Crystal	Symmetry	Functional	Remark	Top optical phonon [cm-1]
Ga₅N₂AsSb₂	Cm	PET-MAD-S 1.6 (machine-learned potential)	without LO-TO splitting	576
CS₁₄	R-3m	BEEF-vdW	without LO-TO splitting	1519